Simulation summary

Ge-I, hydrogen at an interstitial site paired with a substitutional tin impurity, at the measured lattice, charge 0, spin 1/2, about C3v symmetry, nucleus: Ge with 1 H at 1.64 Å, 3 Ge at 2.45 Å and 1 Sn at 2.84 Å, 2.84 Å from the atom with the most spin / DD-PBE0 on HSE06 geometries (remark: this charge is never the stable one; sensitive to the k-mesh; rough, as it's sensitive to the k-mesh; the isotropic part lacks core polarization) / ⁷³Ge Fermi contact hyperfine interaction: 4.70 MHz / ⁷³Ge anisotropic hf coupling A_aniso (A∥ = A_iso + 2A_aniso): 0.64 MHz